Calculated properties

Task: estimate the LDA on r2SCAN+rVV10 geometries result for the 10-cation-layer rutile (P42/mnm) TiO₂(001) slab in vacuum (2×2 slab, coverage of 2 H₂O per 84 Å² on each face) (remark: not checked against measurements; these methods wrongly put other TiO2 phases below rutile).
Answer: energy relative to bulk rutile (P42/mnm) and isolated H₂O at 0 K 261.5 meV per cation